When Ta<sub>3</sub>NbN<sub>4</sub>O<sub>4</sub> [Cm] is calculated with PBEsol (remark: doubtful: it includes the strain energy of another functional's geometry), the enthalpy of mixing ΔH<sub>mix</sub> from the C2/m end members TaNO and NbNO is 3.936 meV atom⁻¹.

We ran PBEsol on TaNb<sub>3</sub>N<sub>4</sub>O<sub>4</sub> [Cm] (remark: doubtful: it includes the strain energy of another functional's geometry) and found that its enthalpy of mixing ΔH<sub>mix</sub> from the C2/m end members TaNO and NbNO is 4.234 meV atom⁻¹.